Computed values

At the r2SCAN+U level, CuInVO5 (P21/c, No. 14) shows a volume of 12 Å³ per atom. At the DFT (r2SCAN) level, Y3GeC (Pnma) shows a volume of 22 Å³ per atom. At the DFT (r2SCAN) level, Y11Mg9Pt4 (Cmmm, No. 65) shows a volume of 25 Å³ per atom. At the DFT (r2SCAN) level, Ga2Se2S (Cc, No. 9) shows a volume of 24 Å³ per atom.